{"formula": "Y3ScC2 (yttrium scandium carbide)", "sg": "No. 166", "xc": "SCAN", "remark": "doubtful: it includes the strain energy of another functional's geometry", "enthalpy of mixing ΔH_mix from the R-3m end members Y2C and Sc2C [meV/atom]": 20.49}